Simulation summary

* orthorhombic B2 Ni5 O10 Zr1 in Pmc2₁, No. 26: r2SCAN+U+rVV10 bulk modulus 174 GPa